IBr in #63 by r2SCAN+D4 → min. optical phonon freq. 34 1/cm, highest Γ-point phonon frequency including LO–TO splitting 188 1/cm, total width Δω of the hyperbolic spectral ranges 90 1/cm, wavenumber of the lowest infrared-active vibration 57 1/cm
KAs4O6(N3) in #191 by r2SCAN+rVV10 → min. optical phonon freq. 20 1/cm, highest Γ-point phonon frequency including LO–TO splitting 2150 1/cm, total width Δω of the hyperbolic spectral ranges 189 1/cm, wavenumber of the lowest infrared-active vibration 91 1/cm